Simulation summary

According to r2SCAN+rVV10, ordered Hf₀.₅Ti₀.₅Al (P4/mmm) has an energy of formation of -0.4 eV per atom.
According to DFT-r2SCAN, K₆OTe₂ (Fm3̄m) has an energy of formation of -1.2 eV per atom.
At the DFT-r2SCAN level, Au6LiAg (Cmmm) shows an energy of formation of -0.2 eV per atom.
According to DFT-HSE06, CuCdGaS3 (Cm) (remark: doubtful: it includes the strain energy of another functional's geometry) has an energy of formation of -0.7 eV per atom.
At the rev-vdW-DF2 level, TaRu3Si2 (P4/mmm) (remark: doubtful: it includes the strain energy of another functional's geometry) shows an energy of formation of -0.5 eV per atom.
According to PET-MAD-S 1.6 (machine-learned potential), Cs₃SbF₆ (R3) has an energy of formation of -2.8 eV per atom.
According to MACE-MPA-0 (machine-learned potential), La₄N₂O₃ (C2/m) has an energy of formation of -2.5 eV per atom.
According to DFT-PBEsol, full-Heusler Ba₂AuSb has an energy of formation of -0.9 eV per atom.
At the MACE-MPA-0 (machine-learned potential) level, Al₅Y (P4/mmm) shows an energy of formation of -0.1 eV per atom.
At the DFT-PBEsol level, BaBO₃ (P1) shows an energy of formation of -2.4 eV per atom.
According to TPSS, YAlI₄ (C2/m) (remark: doubtful: it includes the strain energy of another functional's geometry) has an energy of formation of -1.0 eV per atom.
According to DFT-HSE06, InYO₂ (P6₃/mmc) has an energy of formation of -1.7 eV per atom.
According to r2SCAN-L, MoGe (P2₁3) has an energy of formation of 0.0 eV per atom.
According to DFT-PBEsol, KLiO2 (P63/mmc) has an energy of formation of -1.2 eV per atom.
At the BEEF-vdW level, AgIn₂Sn (Cm) shows an energy of formation of 0.0 eV per atom.
According to DFT (LDA), Ge₂N₂O (Cmc2₁) has an energy of formation of -0.9 eV per atom.
At the SevenNet-0 (machine-learned potential) level, KAgPbF₆ (P312) shows an energy of formation of -2.0 eV per atom.
At the rev-vdW-DF2 level, MgHfZn₄ (P6/mmm) (remark: doubtful: it includes the strain energy of another functional's geometry) shows an energy of formation of -0.2 eV per atom.
At the PET-OMat-S (machine-learned potential) level, thallium lead iodide (R3̄) shows an energy of formation of -0.8 eV per atom.
According to DFT-r2SCAN, Ba2CaCdC4O12 (Pm) has an energy of formation of -2.2 eV per atom.
At the PET-OMAD-S (machine-learned potential) level, Ta₂VC₃ (P3̄m1) shows an energy of formation of -0.6 eV per atom.
At the DFT-PBEsol level, InGaAl₄P₂As₄ (Cm) shows an energy of formation of -0.4 eV per atom.
At the DFT-r2SCAN level, NaMgAsO4 (I-4) shows an energy of formation of -2.1 eV per atom.
At the DFT-r2SCAN level, ordered ZnGe₀.₅Si₀.₅P₂ (I4̄) shows an energy of formation of -0.3 eV per atom.